crystal	system	method	remark	result
two-atom system of uncharged Ne and Cs in free space	putative electronic ground state	scalar-relativistic r2SCAN	-	energy gap between the two lowest electronic configurations found at 0.4 Å 0.22 eV; energy gap between the two lowest electronic configurations found at 0.45 Å 0.71 eV; energy gap between the two lowest electronic configurations found at 0.5 Å 0.03 eV; energy gap between the two lowest electronic configurations found at 0.6 Å 0.01 eV; energy gap between the two lowest electronic configurations found at 0.7 Å 0.81 eV; energy gap between the two lowest electronic configurations found at 0.8 Å 0.66 eV
a-HfO₂ (initially 6.7 OH/nm²) with 0.8 OH/nm² replaced by Cl	1.20 nm^2 surface supercell	r2SCAN+rVV10	one patch of a glass that a learned potential made	mean atoms-in-molecules (AIM) charge by Bader partitioning for added Cl with Hf coordination number 1 -0.73 e; mean Cl-Hf bond length for added Cl bonded to 1 Hf 2.503 Å
gaseous CoHCl2	name: dichlorohydridocobalt	ωB97M-V//ωB97X-D3(BJ)	not checked against measurements	vertical ionisation energy (VIE) 10.48 eV; adiabatic ionization potential with rearrangement of the cation 8.09 eV; vertical electron affinity 2.63 eV; adiabatic electron affinity (EA_a) 3.40 eV
non-crystalline In–Ga–Zn oxide with [In]:[Ga]:[Zn] = 1:1:2	O atom (neighbours Ga at 1.80 Å (which has 3 O), Zn at 1.94 Å (4 O), Zn at 1.96 Å (4 O); 3.21 Å from the defect) at an O vacancy (charge +1; the missing O was bonded to 1 In, 1 Ga and 2 Zn; nearest metals Zn at 1.8 Å, Ga at 1.9 Å, In at 2.2 Å, Zn at 2.4 Å and In at 3.4 Å)	r2SCAN	not checked against measurements; a learned potential made the glass; it may ionize in a larger cell; this form is never the stable one in HSE06	oxygen-17 isotropic hyperfine coupling (HFC) -27.1 MHz; ¹⁷O hyperfine coupling A_xx (smallest-magnitude principal value) -13.7 MHz; principal ¹⁷O hyperfine coupling constant of intermediate magnitude -13.9 MHz; principal ¹⁷O hyperfine coupling constant of largest magnitude -53.8 MHz
hexagonal wurtzite GaN containing scandium on 16.7% of cation sites, arranged as whole columns along [0001]	unstrained Ga₄₀Sc₈N₄₈ supercell	PBEsol	not checked against measurements	c-axis longitudinal speed of sound under open-circuit conditions 7.51 km s⁻¹
reaction SiC* → C* + Si* on Si-terminated NbSi2(10-12)	-	rev-vdW-DF2	not checked against measurements	ΔE of reaction with adsorbates at infinite separation 0.89 eV
gas-phase AlFI₂ fragmenting into AlI₂ and atomic fluorine	-	ωB97M-V//ωB97X-D3(BJ)	not checked against measurements	0 K bond dissociation energy 6.46 eV
polar Pca2₁ phase of HfO₂ with 6.25 cat.% Ce	biaxially strained (+3%) (111) film, single Hf₃₀Ce₂O₆₄ SQS, coherent polarization reversal by exchange of the polar and nonpolar spacer layers	HSE06 on r2SCAN+rVV10 geometries	not checked against measurements; may be too low, as this method's own top may lie elsewhere	transition-state energy for polarization switching, relative to the initial polar state 8.9 meV per formula unit
single W adatom on Ta(110) with Al in a quarter of its top layer	-	transition-state theory on RPBE with r2SCAN+rVV10's prefactor	not checked against measurements; the added element's arrangement is assumed; the prefactor is assumed, and may be tenfold off	exchange rate per path with a surface atom at 25 °C 4.1e-12 s⁻¹; exchange rate per path with a surface atom at 100 °C 2.7e-07 s⁻¹; exchange rate per path with a surface atom at 250 °C 0.083 s⁻¹; exchange rate per path with a surface atom at 400 °C 92 s⁻¹
gas-phase reaction TeH(vinyl) → Te + C2H4	-	PBE0-D3(BJ)	not checked against measurements; spin-orbit coupling is treated only roughly	enthalpy of reaction at 298 K 79.5 kJ mol⁻¹; reaction entropy at 298 K and 1 bar 95 J/(mol K)
gaseous ZrF2(NH2)	name: amidodifluorozirconium	binary-encounter-Bethe (BEB) theory on Hartree-Fock orbitals with an ωB97M-V threshold	not checked against measurements; Hartree-Fock's electronic state may differ from DFT's	total electron ionization cross section at 50 eV 7.37 Å²; total electron ionization cross section at 70 eV 8.19 Å²; total electron ionization cross section at 100 eV 8.38 Å²; total electron ionization cross section at 200 eV 7.21 Å²; total electron ionization cross section at 500 eV 4.54 Å²; total electron ionization cross section at 1000 eV 2.84 Å²
the reaction [CH3][N]1[SiH]2[N]([CH3])[C]12[CH3]* → cyclo[C(CH3)(NCH3)N(CH3)SiH]* on Ir(111)	-	r2SCAN+rVV10//rev-vdW-DF2	the same calculation in rev-vdW-DF2 missed its lab check; a pose with a barely broken bond is lower; it probably has a faster way to split; further bonds break past the saddle; the top lies below the separated reactants or products	E_a from the adsorbed reactant 0.35 eV
EI fragmentation Ru(CO)(PH₃) + e⁻ → [CO]⁺ + Ru(PH₃) + 2e⁻ (gas phase)	-	B2GP-PLYP-D3(BJ)//ωB97X-D3(BJ)	not checked against measurements; a ground state's spin is unsure; a species has a lower, rearranged form	E_th (thermochemical, 0 K) 16.33 eV
a-InGaZnO₄ obtained at a quenching rate of 270 K ps⁻¹	Ga atom (bonded to 4 O; 3.15 Å from the defect) at interstitial H (charge -1; as a hydroxyl; nearest metals Zn at 2.4 Å, Zn at 2.5 Å, In at 2.7 Å, In at 2.8 Å and Ga at 3.2 Å)	r2SCAN	not checked against measurements; a learned potential made the glass; metals trap two of the electrons, and in HSE06 such forms are almost never as stable as charge +1; without the cell's charged background, about 0.2 eV higher per unit of positive charge; with the core hole its sign may differ	ΔE_B(Ga 1s, initial state) with respect to the pristine-film Ga average -0.37 eV; initial-state contribution to the Ga 1s binding energy shift, referenced to the same atom with no defect present -0.09 eV
non-crystalline In–Ga–Zn oxide with [In]:[Ga]:[Zn] = 1:2:1	Ga atom (neighbours O at 1.81, 1.83 and 1.92 Å; H at 1.58 Å; nearest metal Zn at 2.78 Å; 1.58 Å from the defect) at an O vacancy holding two H (charge +2; as one H on metal and a hydroxyl; the missing O was bonded to 1 In, 2 Ga and 1 Zn; nearest metals Ga at 1.7 Å, Ga at 2.2 Å, In at 2.4 Å, Zn at 2.5 Å and Zn at 3.6 Å)	r2SCAN ΔSCF	not checked against measurements; a learned potential made the glass; without the cell's charged background, about 0.2 eV higher per unit of positive charge	Ga 2p core-level shift (CLS) from the mean Ga binding energy in the pristine film -0.20 eV
reaction SiCl(SH)(g) + e⁻ → SiCl(g) + SH⁻(g)	-	CCSD(T)//ωB97X-D3(BJ)	not checked against measurements	E_th (thermochemical, 0 K) 1.37 eV